First-principles data

| Compound | Symmetry | Theory | Result | observed |
|---|---|---|---|---|
| Magnéli phase V₅O₉ | - | r2SCANh | theoretical minimum direct band gap 0.96 eV; crystal density 4.70 g/cc; energy above the convex hull of competing phases -3 meV per atom | band gap 0.2 eV |
| rhombohedral ZrThC₂ | R-3m, No. 166 | r2SCAN | shear modulus 110 GPa; tensile modulus 274 GPa | - |